Computed values

ZnGa2HfS6 (space group C2/m) | r²SCAN+rVV10 | cell volume per atom: 21.6 A^3/atom
Bi2 O11 Ra6 (space group P1) | r²SCAN | reaction energy for O2 evolution: 2.16 eV per molecule | mass loss as O2 in the first decomposition step: 0.8 %
Mn3FeIr2 (space group Amm2) | r²SCAN | formation energy from the elements: -0.30 eV per atom
Li3 Na12 Nb4 O16 (space group I-43m) | r²SCAN (remark: the magnetic order is undecided) | max. atomic moment: 0.31 Bohr magnetons | saturation magnetization: 0.09 T | min(E_non-FM) − E_FM: -0.2 meV per magnetic atom
Cu1 Ga2 N4 P1 (space group I-42m) | the RPA on formation and cohesion (on r²SCAN's orbitals) | ACFDT-RPA formation energy: -0.45 eV per atom | RPA atomization energy per atom: 4.34 eV per atom
fluorite-type iron disilicide | r²SCAN | G: 37 GPa | elastic modulus: 104 GPa [measured: FeSi2 (Cmce): Young's modulus = 205 GPa]
CrRhSn2 (space group Amm2) | r²SCAN | cell volume per atom: 20.2 A^3/atom
As2 Cs2 Si1 (space group Ibam) | r²SCAN | G: 7 GPa | elastic modulus: 20 GPa
CaMgFeTe3 (space group Pm) | r²SCAN | density: 4.80 g cm⁻³ | ΔE vs. competing phases: 126 meV/atom | atomisation energy per atom: 3.46 eV per atom
Al1 Fe2 O4 (space group Imma), transition: Néel | HSE06 fit to orders | Curie-Weiss temperature from HSE06 energy mapping: 191 K
GaNbO2 (space group P21/m) | r²SCAN | density: 5.99 g cm⁻³ | ΔE vs. competing phases: 211 meV/atom | atomisation energy per atom: 5.63 eV per atom | D(E_F): 0.26 per eV per atom
Ce2 Cr1 N3 (space group Immm) | r²SCAN | net magnetization: 0.00 μ_B/atom
Be1 Pd1 (space group P2_13) | r²SCAN | G: 39 GPa | elastic modulus: 108 GPa
Al5 Au2 Mg3 (space group C2/m) | r²SCAN | cell volume per atom: 18.4 A^3/atom
Cs1 Fe12 O48 Si16 (space group P2) | r²SCAN+U+rVV10 | net magnetization: 0.01 μ_B/atom
As1 Ni1 Ta1 (112) surface (space group Pnma), spin-unpolarized | r²SCAN | electron work function: 4.48 eV
As4 Co3 Ga4 Mn1 O12 Sr8 (space group P-42m) | r²SCAN | formation energy from the elements: -2.06 eV per atom
Co5Cu3Be8 (space group Pm-3m) | GGA-PBEsol | cell volume per atom: 8.7 A^3/atom
AlRhZrO5 (space group P21/c) | r²SCAN | formation energy from the elements: -2.68 eV per atom
Cr2 S5 Sn2 (space group C2/m) | r²SCAN+rVV10 | density: 4.05 g cm⁻³ | ΔE vs. competing phases: 61 meV/atom | atomisation energy per atom: 4.07 eV per atom
N4 Ta1 Tb1 Ti1 (space group Pbca) | r²SCAN+rVV10 | cell volume per atom: 11.4 A^3/atom
Ti4BeB2 (space group P21/c) | r²SCAN | cell volume per atom: 12.3 A^3/atom
Ag3F8 (space group P21/c), (14-1) surface | r²SCAN | γ_surf: 0.29 J m-2
In1 Ir1 O5 Ti1 (space group Pnma) | r²SCAN+U | net magnetization: 0.00 μ_B/atom
Cu2MnTiO6 (space group P2/m) | r²SCAN+U | cell volume per atom: 10.2 A^3/atom
TiMo3B8 (space group R3m) | r²SCAN | cell volume per atom: 8.9 A^3/atom
Mo1 N5 Ta2 (space group C2/m) | r²SCAN | formation energy from the elements: -0.87 eV per atom
Co1 Mn2 Zn1 (space group Pm-3m) | r²SCAN | formation energy from the elements: -0.17 eV per atom
La5Rh3Se2 (space group Cmmm) | r²SCAN | density: 7.27 g cm⁻³ | ΔE vs. competing phases: 115 meV/atom | D(E_F): 0.63 per eV per atom
O7 Si1 Ta2 (space group Cmmm) | r²SCAN+rVV10 | density: 7.31 g cm⁻³ | ΔE vs. competing phases: 197 meV/atom | atomisation energy per atom: 7.06 eV per atom
CaB2SeO6 (space group P32), no spin | r²SCAN | formation energy from the elements: -2.30 eV per atom
Sn5Si (space group Pm) | r²SCAN | cell volume per atom: 33.0 A^3/atom